Simulation summary

[r2SCAN+rVV10] Pca2₁ ZrO₂ with La on 6.25% and Nb on 6.25% of the cation sites, (001) film with ε_xx = ε_yy = 0% in the film plane, one Zr₂₈La₂Nb₂O₆₄ SQS supercell, homogeneous reversal via space group Pbcm, O atoms traversing the cation planes (remark: this method missed its lab check; real films switch at far lower fields): E_c (intrinsic, max. path slope, forward) = 13.2 MV/cm, intrinsic switching field from the maximum slope of the energy path, backward = 12.9 MV/cm